First-principles data

Crystal  Space group  Theory  Formation enthalpy [eV atom⁻¹]
PbHgP$_2$Se$_6$  Pc  r²SCAN  -0.27